DFT results

formula & space group & case & functional & result \\
\hline
C51H33Cl3O4S4 & P1 & at 2 GPa & rVV10 & longest S–X distance (X = first-shell neighbor) 1.761 Å; ΔV/V -8.852 % \\
As$_4$SO$_7$ & P$\bar{1}$ & at 3 GPa & r2SCAN+D3(BJ) & longest S–X distance (X = first-shell neighbor) 2.019 Å; ΔV/V -11.89 % \\
C$_3$H$_5$NS$_2$ & P$\bar{1}$ & at 3 GPa & HSE06+D3 & longest S–X distance (X = first-shell neighbor) 1.797 Å; ΔV/V -15.49 % \\
PdS$_2$ & Pnnm & +3.6% biaxial strain in the (100) plane & r2SCAN & longest S–X distance (X = first-shell neighbor) 2.023 Å; lattice strain Δd/d$_0$ of the (100) planes -3.951 % \\
SbS2 & C2/m & -3% biaxial strain in the (001) plane & r2SCAN+D3(BJ) & longest S–X distance (X = first-shell neighbor) 2.698 Å; lattice strain Δd/d$_0$ of the (001) planes 4.358 % \\
Bi$_2$AlS$_4$I & C2/m, monoclinic & biaxially strained by +1% in the (001) plane & r2SCAN & longest S–X distance (X = first-shell neighbor) 2.668 Å; lattice strain Δd/d$_0$ of the (001) planes -0.812 % \\
WNbS$_2$Se$_2$ & Pm & +1.6% biaxial strain in the (001) plane & r2SCAN+D3(BJ) & longest S–X distance (X = first-shell neighbor) 2.450 Å; lattice strain Δd/d$_0$ of the (001) planes -0.557 % \\
Mo4SSe3Te4 & Cm & at 2 GPa & r2SCAN+rVV10 & longest S–X distance (X = first-shell neighbor) 2.427 Å; ΔV/V -4.418 % \\